Calculated properties

Q: What does r2SCAN on r2SCAN+rVV10 geometries give for a surface In atom (bonded to 3 P, and to C of the adsorbate; level with the adsorbate-free surface's top heavy atom) beside the adsorbed product of the step AlMe3 → AlMe2* + Me* on bare InP (110) substrate (adsorbed at an areal density of 0.68/nm²) (remark: the product may have lower forms)?
A: The ground-state Bader charge of In is 1.03 e and the Bader charge on core-ionised In, counting the hole's positive charge is 1.20 e.

Q: What does r2SCAN on r2SCAN+rVV10 geometries give for a surface In atom (bonded to 5 O, and to Cl of the adsorbate; 1.1 Å below the adsorbate-free surface's top heavy atom; one of 3 alike) beside reacted HfCl4 (split into Cl3Hf (on In and O) and Cl (on In)) on pristine bixbyite-type In2O3(111) (adsorbed at an areal density of 0.56/nm²) (remark: other products may be lower)?
A: The ground-state Bader charge of In is 1.88 e, the Bader charge on core-ionised In, counting the hole's positive charge is 2.31 e and the peak-to-peak variation of the initial-state indium 3d5/2 shift among like atoms is 0.20 eV.